We ran HSE06+D3(BJ) on Bi2IBr5 (P1) and found that its hole mass (harmonic mean over directions) is 1.477 m_e, its shear modulus (Hill average) is 6.84 GPa, its Young's modulus (Hill average) is 17.59 GPa, its highest zone-centre vibration of the computed cell is 167.6 cm⁻¹, its energy of mixing from BiBr3 and BiI3 in the R-3 structure is 3.625 meV/atom and its Poisson's ratio (Hill average) is 0.285.